Within EAM (force field), Ti3Cu2 (space group I4/mmm) (remark: without LO-TO splitting) is found to have a top zone-centre optical mode of 285 cm-1.